Q: What does r2SCAN+rVV10 give for an N atom (bonded to 2 H and C, and to In of the surface; donating an H bond to O) of intact adsorbed aniline on clean (111) facet of bixbyite-structured In2O3 (surface coverage 0.56 nm⁻²)?
A: The shortest bond length N-H is 1.01 Å, the longest bond length N-H is 1.02 Å, the bond length N-C is 1.40 Å, the bond length N-In (to the surface) is 2.43 Å, the hydrogen-bond length from H to its acceptor (donated to O) is 2.07 Å and the height above the adsorbate-free surface's top heavy atom is 1.4 Å.

Q: What does r2SCAN+rVV10 give for an N atom (bonded to 2 H and N, and to Ga of the surface; donating an H bond to N; one of 2 alike) of intact adsorbed N2H4 on GaN(10-10) (clean surface) (surface coverage 1.01 nm⁻²)?
A: The shortest bond length N-H is 1.01 Å, the longest bond length N-H is 1.05 Å, the bond length N-N is 1.47 Å, the bond length N-Ga (to the surface) is 2.18 Å, the hydrogen-bond length from H to its acceptor (donated to N) is 1.91 Å and the height above the adsorbate-free surface's top heavy atom is 1.6 Å.